Calculated properties

Q: What does a mean-field microkinetic model on rev-vdW-DF2 (worse than guessing on published processes) give for thermal ABC-type ALD of Mo₃Si (A = Mo(C₆H₆)₂, B = SiH₄, C = H₂) on Si-terminated Mo₃Si(110) (doses: 10 Pa for 2 s then 100 Pa for 10 s then 100 Pa for 10 s, with 5 s purges) (remark: this model missed its lab check; the model has no sink for the precursor's carbon, so any that stays limits growth; no growth of Mo3Si; that may be false, as this functional puts deposition too far uphill; the lack of growth may be false, as a ligand can't leave in the model)?
A: The net Mo GPC at 100 °C is 0.00 atoms/nm² and the net Si GPC at 100 °C is 0.00 atoms/nm².